Computed values

Crystal; Symmetry; Case; Functional; Remark; Result
baddeleyite (O2Zr); -; As at the Zr position, q = -1; r2SCAN; -; "Bader charge of Zr (one atom 3.5 Å from the defect's centre) 2.66 e; Bader charge of O (mean over 2 atoms 3.5 Å from the defect's centre) -1.33 e; Bader charge of Zr (one atom 3.6 Å from the defect's centre) 2.66 e; Bader charge of Zr (one atom 3.7 Å from the defect's centre) 2.65 e; Bader charge of O (one atom 3.7 Å from the defect's centre) -1.30 e; Bader charge of O (one atom 4.7 Å from the defect's centre) -1.30 e"
HfO4Zr; Pc; O vacancy defect, polar orthorhombic polymorph, (001) planes occupied alternately by hafnium and zirconium, defect of net charge -2 at the oxygen position 2.13 to 2.25 Å from 2 Hf and 2.13 to 2.26 Å from 2 Zr; r2SCAN; the vacancy's electrons may be shared out unevenly; "Bader charge of Zr (one atom 1.9 Å from the defect's centre) 2.11 e; Bader charge of Zr (one atom 2.0 Å from the defect's centre) 2.03 e; Bader charge of Hf (one atom 2.1 Å from the defect's centre) 2.03 e; Bader charge of Hf (one atom 2.2 Å from the defect's centre) 2.20 e; Bader charge of O (one atom 2.4 Å from the defect's centre) -1.37 e; Bader charge of O (one atom 2.5 Å from the defect's centre) -1.33 e"